Simulation summary

1. ThPdPb [F-43m], Co substituting for Pd, 1 in 8: PBEsol computed widest gap near the Fermi level 0.297 eV, computed gap between filled and empty levels 0.000 eV